First-principles data

Au substituting for Pt in CoPt3 (Pm-3m) (1 in 24) was studied in DFT-r2SCAN, where its density of states within about 0.4 eV of the Fermi level equals 0.776 states/eV per atom, its spin polarisation near the Fermi level equals -18.62 % and its largest spin moment on one atom equals 2.278 μB.
Zn(Ni) in Au₃Ni (C2/m) (substitution level 1/8) was studied in DFT-PBEsol, where its density of states within about 0.4 eV of the Fermi level equals 0.658 states/eV per atom.
GaAlYLa (I4̄m2) was studied in MGGAC, where its density of states within about 0.4 eV of the Fermi level equals 0.362 states/eV per atom.
Au(Ag) in Ag₂MgBa₄ (P6₃/mmc) (substitution level 1/12) was studied in DFT-PBEsol, where its density of states within about 0.4 eV of the Fermi level equals 0.937 states/eV per atom.
C(N) in PdMn₇N₂ (P4/mmm) (substitution level 1/8) was studied in DFT-PBEsol (remark: doubtful), where its density of states within about 0.4 eV of the Fermi level equals 0.940 states/eV per atom, its spin polarisation near the Fermi level equals -19.28 %, its net spin moment of the cell equals 26.66 μB and its largest spin moment on one atom equals 2.909 μB.
Within rev-vdW-DF2, I substituting for S (next to 1 Ca and 3 Mo) in CaMo6S8 (R-3) (12.5% I) is found to have a density of states within about 0.4 eV of the Fermi level of 0.417 states/eV per atom.
A neutral Ge-on-Ni antisite in Sr3Ni4Ge4 (I-43m) (33-atom cell) was studied in BEEF-vdW, where its density of states within about 0.4 eV of the Fermi level equals 0.572 states/eV per atom.
MoNbHf₄N₆ (Amm2) was studied in optB88-vdW, where its density of states within about 0.4 eV of the Fermi level equals 0.330 states/eV per atom.
Ti(V) (9-fold site) in AlV₃ (P4/mmm) (substitution level 1/24) was studied in MS-B86bl, where its density of states within about 0.4 eV of the Fermi level equals 0.840 states/eV per atom.
Cr(Co) in Co₃Si (P6₃/mmc) (substitution level 1/18) was studied in DFT-r2SCAN (remark: doubtful: the cells may be in different spin or electronic states, so their differences needn't come from the stated change), where its density of states within about 0.4 eV of the Fermi level equals 0.909 states/eV per atom.
Within DFT-PBEsol, a neutral S interstitial in In3GaS4Te2 (Cm) (30-atom cell) is found to have a density of states within about 0.4 eV of the Fermi level of 0.045 states/eV per atom.
Within v2-sregTM, V(Ru)× in Al₂Ni₂PtRu (P4mm) (cell size N_atoms = 24) is found to have a density of states within about 0.4 eV of the Fermi level of 0.769 states/eV per atom.
Al₃PtTi₂ (P6₃/mmc) was studied in DFT-PBEsol, where its density of states within about 0.4 eV of the Fermi level equals 0.956 states/eV per atom, its spin polarisation near the Fermi level equals -2.30 %, its shear modulus (Hill average) equals 91.50 GPa, its Young's modulus (Hill average) equals 227.0 GPa, its elastic constant C11 equals 257.9 GPa and its elastic constant C12 equals 69.91 GPa.
In(Rh) in RhTi₂ (I4/mmm) (20% In substitution) was studied in DFT-r2SCAN, where its density of states within about 0.4 eV of the Fermi level equals 0.624 states/eV per atom.
TaZrHfTeSe₅ (Cm) was studied in r2SCAN+rVV10, where its density of states within about 0.4 eV of the Fermi level equals 0.365 states/eV per atom and its energy of mixing from HfZrTaTe6 and HfZrTaSe6 in the Cm structure equals 11.80 meV/atom.
Within DFT (LDA), Mo₂Ta₂CN₃ (P3m1) is found to have a density of states within about 0.4 eV of the Fermi level of 0.321 states/eV per atom.
Within DFT (LDA), Ge(Ga) in Ga₃Sc₁₀As₃ (P6̄2m) (substitution level 1/6) is found to have a density of states within about 0.4 eV of the Fermi level of 0.775 states/eV per atom.
SnBa₅Ge₂ (Fmmm) was studied in optB88-vdW, where its density of states within about 0.4 eV of the Fermi level equals 0.597 states/eV per atom.
Pt₂B (P6₃/mmc) was studied in DFT (LDA), where its density of states within about 0.4 eV of the Fermi level equals 0.503 states/eV per atom.
VFe2Sn3 (Cmmm) was studied in DFT-r2SCAN, where its density of states within about 0.4 eV of the Fermi level equals 0.580 states/eV per atom, its spin polarisation near the Fermi level equals 2.12 % and its largest spin moment on one atom equals 2.600 μB.
V(Ti)× in IrNbTaTi (F4̄3m) (cell size N_atoms = 32) was studied in DFT-r2SCAN, where its density of states within about 0.4 eV of the Fermi level equals 0.783 states/eV per atom.
Within r2SCAN+rVV10, Au(Rh) in Ga₅RhSc (P4/mmm) (substitution level 1/4) is found to have a density of states within about 0.4 eV of the Fermi level of 0.288 states/eV per atom.
In(Al) (site 2 of 2) in Al₂IrLa (R3m) (substitution level 1/16) was studied in DFT-r2SCAN, where its density of states within about 0.4 eV of the Fermi level equals 0.651 states/eV per atom.
NbTaHfN₃ (P3m1) was studied in DFT-r2SCAN, where its density of states within about 0.4 eV of the Fermi level equals 0.269 states/eV per atom.
CoFeCaC₂ (I4̄m2) was studied in WC, where its density of states within about 0.4 eV of the Fermi level equals 0.416 states/eV per atom.
Within DFT-HSE06, Ir(Co) in CoHf₂Ge₂ (Cmmm) (substitution level 1/6) is found to have a density of states within about 0.4 eV of the Fermi level of 0.324 states/eV per atom.
Zn substituting for Pd (15-fold site) in V3Pd4 (Cmmm) (1 in 16) was studied in DFT-r2SCAN, where its density of states within about 0.4 eV of the Fermi level equals 0.805 states/eV per atom.
Within DFT-HSE06, V(Ge)× (site 2 of 3) in AuIr₃Ca₂Ge₄ (P4̄m2) (cell size N_atoms = 40) is found to have a density of states within about 0.4 eV of the Fermi level of 0.456 states/eV per atom.
Al₄Pd₃PtCa₂ (P4̄m2) was studied in DFT-r2SCAN, where its density of states within about 0.4 eV of the Fermi level equals 0.456 states/eV per atom.
Within DFT-r2SCAN, Pt(Au)× in AuPtCa₂N (P4/mmm) (cell size N_atoms = 30) is found to have a density of states within about 0.4 eV of the Fermi level of 0.401 states/eV per atom.
A neutral O vacancy (site 2 of 3) in La3InO3 (C2/m) (28-atom cell) was studied in DFT (LDA) (remark: doubtful), where its density of states within about 0.4 eV of the Fermi level equals 0.302 states/eV per atom.
NbTa₄Ge (Amm2) was studied in DFT-PBEsol, where its density of states within about 0.4 eV of the Fermi level equals 0.795 states/eV per atom and its energy of mixing from Nb5Ge and Ta5Ge in the Cmmm structure equals 1.217 meV/atom.